Computed values

With ωB97M-V//ωB97X-D3(BJ), we obtain for the Cl⁻ + GeCl2(OSiH3) dissociation channel of isolated GeCl3(OSiH3)⁻ (remark: not checked against measurements) a dissociation energy D_0 of 2.09 eV. Calculations on the gas-phase dissociation ZnCl(NEtMe)⁺ → Zn(NEtMe) + Cl⁺ with ωB97M-V//ωB97X-D3(BJ) (remark: not checked against measurements) yield a dissociation energy D_0 of 9.86 eV. With ωB97M-V//ωB97X-D3(BJ), we obtain for the gas-phase dissociation Mg(NEtMe)(OH)⁺ → Mg(NEtMe) + OH⁺ (remark: not checked against measurements) a dissociation energy D_0 of 10.51 eV. With ωB97M-V//ωB97X-D3(BJ), we obtain for the gas-phase dissociation TiCl3(NCO)⁻ → TiCl3⁻ + NCO (remark: not checked against measurements; far from the other functionals) a dissociation energy D_0 of 4.69 eV. Calculations on the gas-phase dissociation InH(OEt)⁻ → InH⁻ + OEt with ωB97M-V//ωB97X-D3(BJ) (remark: not checked against measurements; a structure keeps a stray imaginary mode) yield a dissociation energy D_0 of 3.36 eV. With ωB97M-V//ωB97X-D3(BJ), we obtain for Cl loss from TiCl(NH2)3⁺ to give Ti(NH2)3⁺ in the gas phase (remark: not checked against measurements) a dissociation energy D_0 of 2.18 eV. Calculations on the gas-phase dissociation Mo(PhEt)⁻ → Mo⁻ + PhEt (PhEt: ethylbenzene) with ωB97M-V//ωB97X-D3(BJ) (remark: not checked against measurements) yield a dissociation energy D_0 of 0.99 eV. With ωB97M-V//ωB97X-D3(BJ), we obtain for the gas-phase dissociation MoO2(NH2)⁻ → MoO(NH2) + O⁻ (remark: not checked against measurements) a dissociation energy D_0 of 6.67 eV. With ωB97M-V//ωB97X-D3(BJ), we obtain for the S⁻ + WO dissociation channel of isolated WOS⁻ (remark: not checked against measurements; a ground state's spin is unsure) a dissociation energy D_0 of 4.85 eV. Calculations on the gas-phase dissociation HfCp2⁻ → HfCp + Cp⁻ with ωB97M-V//ωB97X-D3(BJ) (remark: not checked against measurements; more diffuse functions might bind the anion more) yield a dissociation energy D_0 of 2.82 eV. With ωB97M-V//ωB97X-D3(BJ), we obtain for the gas-phase dissociation SiMe(OEt)2⁺ → Si(OEt)2⁺ + CH3 (remark: not checked against measurements) a dissociation energy D_0 of 4.33 eV. Calculations on the S⁻ + WCl3 dissociation channel of isolated WSCl3⁻ with ωB97M-V//ωB97X-D3(BJ) (remark: not checked against measurements) yield a dissociation energy D_0 of 5.26 eV.